Computed values

| Crystal | Case | Method | Remark | Harmonic wavenumber [cm-1] | Harmonic wavenumber with D in place of H [cm-1] |
|---|---|---|---|---|---|
| α-cristobalite SiO2(101) with 4.9 single silanols per nm² | band of the O-H stretch of hydrogen-bonded OH bonded to Si (the lower in wavenumber of 2 such; one mode per cell) at the reacting site after the step Hf-O-H* + ZnEt2 → Hf-O-ZnEt* + C2H6 (earlier: HfCl4 binds at O-H and loses Cl as HCl, then H2O replaces the grafted group's Cl with OH, releasing HCl (three times)), 1.6 nm² cell | r2SCAN+rVV10 | such values missed their lab check in r2SCAN+rVV10; the product may have lower forms | 2945 | 2159 |